When GaAs (F-43m) is measured, the electron affinity is 4.07 eV (300 K). With DFT (r2SCAN), we obtain for a (11-20) slab of wurtzite GaAs in #186 (8.1 Å slab) an electron affinity χ of 3.71 eV.